At the r2SCAN+rVV10 level, Sr2AuAl7 (P4mm) shows a density of states within about 0.4 eV of the Fermi level of 0.279 states/eV per atom.

At the r²SCAN level, the (110) surface of Ba2V2O7 (C2/m) (6.2 Å film) shows an electron affinity of 1.99 eV.

According to PET-OMat-S (machine-learned potential), tetragonal Y3Ru2Ni (P4/mmm) has a bulk modulus of 98 GPa.

At the r²SCAN level, tetragonal SrCu2Si2 (I4/mmm) shows a density of states within about 0.4 eV of the Fermi level of 0.319 states/eV per atom.

According to TASK, the (110) surface of Y3Au2Zn3 (Cmcm) (8.1 Å film) has a work function of 3.04 eV.

According to r2SCAN+rVV10, triclinic CuB2SnO6 (P-1) has a calculated widest gap near the Fermi level of 1.632 eV and a calculated gap between filled and empty levels of 1.220 eV.

According to r²SCAN, a tungsten substitutional on tantalum (WTa) in tetragonal Ta4AlSi (I422) (substitution level 1/16) has a substitution energy of 0.68 eV.

At the SOGGA level, a neutral zinc-site vacancy (VZn) (next to 2 Hf and 10 Zn) in tetragonal HfZn8 (I4/mmm) (simulation box of 27 atoms) shows a density of states within about 0.4 eV of the Fermi level of 0.350 states/eV per atom.